* Hg5S2Se2Te (R3m): DFT-r2SCAN formation energy from the elements -0.21 eV per atom
* SrCa3Pt4Ga2 (C2): DFT-PBEsol vL (polycrystal) 3.912 km s⁻¹, transverse sound velocity vt of the polycrystalline aggregate 2.058 km s⁻¹, ΘD (elastic) 247.2 K